DFT results

Ag4Bi3SnSr2 [P-4m2] | r2SCAN+rVV10 | interband part of Im ε(ω) at a photon energy of 0.5 eV 51 | interband part of Im ε(ω) at a photon energy of 0.75 eV 25 | interband part of Im ε(ω) at a photon energy of 1 eV 16 | interband part of Im ε(ω) at a photon energy of 1.25 eV 10 | interband part of Im ε(ω) at a photon energy of 1.5 eV 9.8 | interband part of Im ε(ω) at a photon energy of 2 eV 14
Au3Pd4Y [Pmma] | r²SCAN | interband part of Im ε(ω) at a photon energy of 0.5 eV 69 | interband part of Im ε(ω) at a photon energy of 0.75 eV 39 | interband part of Im ε(ω) at a photon energy of 1 eV 28 | interband part of Im ε(ω) at a photon energy of 1.25 eV 25 | interband part of Im ε(ω) at a photon energy of 1.5 eV 23 | interband part of Im ε(ω) at a photon energy of 2 eV 17
Cu2AuAl [I4/mmm] | r²SCAN | interband part of Im ε(ω) at a photon energy of 3 eV 11 | interband part of Im ε(ω) at a photon energy of 5 eV 7.5
Ag6Au2Pd [C2/m] | r²SCAN | interband part of Im ε(ω) at a photon energy of 0.5 eV 60 | interband part of Im ε(ω) at a photon energy of 0.75 eV 21 | interband part of Im ε(ω) at a photon energy of 1 eV 8.5 | interband part of Im ε(ω) at a photon energy of 1.25 eV 4.7 | interband part of Im ε(ω) at a photon energy of 1.5 eV 4.2 | interband part of Im ε(ω) at a photon energy of 2 eV 6.3
Ba2NiTaO6 [Fm-3m] | r2SCAN+U | interband part of Im ε(ω) at a photon energy of 3 eV 0.34 | interband part of Im ε(ω) at a photon energy of 5 eV 0.78
Cu4Ga3GeSr2 [P-4m2] | r²SCAN | interband part of Im ε(ω) at a photon energy of 0.5 eV 71 | interband part of Im ε(ω) at a photon energy of 0.75 eV 56 | interband part of Im ε(ω) at a photon energy of 1 eV 33 | interband part of Im ε(ω) at a photon energy of 1.25 eV 29 | interband part of Im ε(ω) at a photon energy of 1.5 eV 29 | interband part of Im ε(ω) at a photon energy of 2 eV 13
Sc2ZrCo [Cmcm] | r²SCAN | interband part of Im ε(ω) at a photon energy of 3 eV 14 | interband part of Im ε(ω) at a photon energy of 5 eV 6.8
Ag6GaIn5 [Immm] | r²SCAN | interband part of Im ε(ω) at a photon energy of 3 eV 6.8 | interband part of Im ε(ω) at a photon energy of 5 eV 2.9